Calculations on intermetallic Mg3VIr4 (space group P4/mmm, No. 123) with DFT (r2SCAN) yield a field gradient Vzz (V) of 1.11 ×10²¹ V/m², a field gradient's asymmetry (V) of 0.00, a quadrupole coupling size (V) of 1.39 MHz and a highest NQR line (V) of 0.298 MHz.
Calculations on Cr1 Fe4 La1 O15 Sr4 (space group Cm, No. 8) with r²SCAN+U shifted to the HSE06 gap yield a refractive index at 589 nm (along b) of 2.27, a refractive index at 589 nm (nearly perpendicular to the bc plane) of 3.27 and a refractive index at 589 nm (at 7° from c) of 3.72.
With DFT (r2SCAN), we obtain for the hafnium niobium boride HfNb2B6 (space group P6/mmm, No. 191) a states at Fermi level with spin-orbit coupling of 0.25 per eV per atom and a cohesive energy with spin-orbit coupling of 7.07 eV/atom.
With DFT (r2SCAN), we obtain for intermetallic LaMg3Zn2 (space group C2/m, No. 12) a unscreened plasma energy of free electrons of 4.04 eV, a least unscreened plasma energy over polarisations of 3.30 eV, a lowest plasmon of 11.57 eV, a plasmonic quality −ε1/ε2 at 633 nm of 0.38, a sunlight absorbed by an opaque piece of 33 % and a daylight through a 10 nm film of 24 %.
With r²SCAN+rVV10, we obtain for C9H10N2S (space group P-1, No. 2) an electron density of states mass of 3.8 m_e, an effective density of conduction states at 300 K of 1.9e+20 per cm³, a distance to the next conduction band of 0.20 eV, a hole mass of 11 m_e, a hole density of states mass of 12 m_e and an effective density of valence states at 300 K of 1e+21 per cm³.
With r²SCAN+rVV10, we obtain for the lanthanum scandium antimonide LaScSb2 (space group R-3m, No. 166) a unscreened plasma energy of free electrons of 2.02 eV, a lowest plasmon of 14.32 eV, a sunlight absorbed by an opaque piece of 58 %, a daylight through a 10 nm film of 33 %, a width of hyperbolic range of 0.00 eV and a mean interband ε2 from 800 to 2500 nm of 11.
With hybrid DFT (HSE06), we obtain for the rubidium silver hafnium fluoride RbAgHfF6 (space group P-31c, No. 163) a calculated least direct gap of 5.37 eV, a calculated band gap with spin-orbit coupling of 5.27 eV and a calculated least direct gap with spin-orbit coupling of 5.27 eV.
Calculations on intermetallic CaAuZn (space group Pnma, No. 62) with DFT (r2SCAN) yield a mean Bader charge (Ca) of 1.41 e, a mean Bader charge (Au) of -1.41 e and a mean Bader charge (Zn) of 0.01 e.
With r²SCAN+rVV10 shifted to the HSE06 gap, we obtain for the potassium thallium rhodium chloride K2TlRhCl8 (space group P2/m, No. 10) a refractive index at long wavelengths of 1.93, an electronic permittivity of 3.71, a refractive index at 589 nm of 2.04, a birefringence at long wavelengths of 0.184, a birefringence at 589 nm of 0.263 and an onset of direct absorption at 1 per μm of 2.55 eV.
With DFT (r2SCAN), we obtain for intermetallic Pd3Ga2 (space group R-3m, No. 166) a reflectance (450 nm) of 42 %, a reflectance (550 nm) of 57 %, a reflectance (633 nm) of 65 % and a reflectance (650 nm) of 66 %.
Calculations on C11H10Br2O3 (space group P21, No. 4) with r²SCAN+rVV10 shifted to the HSE06 gap yield a refractive index at 589 nm (at 5° from a) of 1.66, a refractive index at 589 nm (nearly perpendicular to the ab plane) of 1.82 and a refractive index at 589 nm (along b) of 2.02.
With r²SCAN+rVV10, we obtain for the silver gold sulfide Ag2AuS2 (space group I4/mmm, No. 139) a nearest neighbours (Au–S) of 2.31 Å and a nearest neighbours (Ag–S) of 2.56 Å.